DFT results

According to r2SCAN+rVV10, an isolated slab with 8 metal-atom layers built from bulk antipolar Pbca HfO2 in the (100) orientation (indexed with a = 10.0 Å, b = 5.2 Å, c = 5.0 Å, no adsorbates) (remark: not checked against measurements) has a mean cation q_Bader (cation layer 1 from the surface, two-face average) of 2.57 e, a mean cation q_Bader (cation layer 2 from the surface, two-face average) of 2.65 e, a mean cation q_Bader (cation layer 3 from the surface, two-face average) of 2.66 e and a mean cation q_Bader (cation layer 4 from the surface, two-face average) of 2.66 e.